According to transition-state theory on RPBE//r2SCAN+rVV10, the etch step (*O)3Si(OH) + H3PO4(g) → (*O)2Si(OH)(OPO(OH)2) + *OH (H3PO4 breaking the Si-O back bond) on a-SiO2 surface with OH coverage of 4.1 nm⁻² (reacting Si initially has O nearest neighbors at 1.59, 1.62, 1.64 and 1.65 Å and loses its bond to the one at 1.65 Å, 1.45 nm² cell) (remark: r2SCAN+rVV10 missed its lab check on barriers; a higher saddle may lie on the way; one patch of a glass that a learned potential made; one site of one small amorphous model; the surface is metastable, as it has a lower form) has a log10 of the reaction rate per free site in s⁻¹ from the gas phase at 1 Torr and 250 °C of -7.1, a log10 of the reaction rate per free site in s⁻¹ from the gas phase at 1 Torr and 600 °C of -4.4, a log10 k (k in s⁻¹, reaction from the adsorbed state, 25 °C) of -3.0, a log10 k (k in s⁻¹, reaction from the adsorbed state, 250 °C) of 3.7 and a log10 k (k in s⁻¹, reaction from the adsorbed state, 600 °C) of 7.3.
According to transition-state theory on HSE06-D3(BJ)//r2SCAN+rVV10 with a ωB97M-V cluster correction, the etch step (*Si)2(*SiH)Si(OH) + H2O(g) → (*Si)(*SiH)Si(OH)2 + *SiH (H2O breaking the Si-Si back bond) on Si(100)-(2×1), with one H on each dimer atom (1.18 nm² cell) (remark: r2SCAN+rVV10 missed its lab check on barriers) has a log10 of the reaction rate per free site in s⁻¹ from the gas phase at 1 Torr and 25 °C of -18.2, a log10 of the reaction rate per free site in s⁻¹ from the gas phase at 1 Torr and 250 °C of -9.7, a log10 of the reaction rate per free site in s⁻¹ from the gas phase at 1 Torr and 600 °C of -5.1, a log10 k (k in s⁻¹, reaction from the adsorbed state, 25 °C) of -15.1, a log10 k (k in s⁻¹, reaction from the adsorbed state, 250 °C) of -3.9 and a log10 k (k in s⁻¹, reaction from the adsorbed state, 600 °C) of 2.1.
At the transition-state theory on rev-vdW-DF2//r2SCAN+rVV10 level, the reaction SiH4(g) → SiH3* + H* (dissociative adsorption) at the two atoms of one dimer (bare Ge and bare Ge) on clean Si(001)-2×1 terminated by a monolayer of Ge (cell cross-section 2.36 nm² parallel to the surface) (remark: r2SCAN+rVV10 missed its lab check on barriers) shows a log10 of the reaction rate per free site in s⁻¹ from the gas at 1 Torr and 400 °C of 0.2, a log10 of the reaction rate per free site in s⁻¹ from the gas at 1 Torr and 600 °C of 0.9, a log10 of the reaction rate per free site in s⁻¹ from the gas at 1 Torr and 800 °C of 1.4, a log10 of the reaction rate per free site in s⁻¹ from the gas at 1 Torr and 1000 °C of 1.8, a log10 of the surface reaction rate constant in s⁻¹, starting from the adsorbed state, at 400 °C of 7.2 and a log10 of the surface reaction rate constant in s⁻¹, starting from the adsorbed state, at 600 °C of 8.3.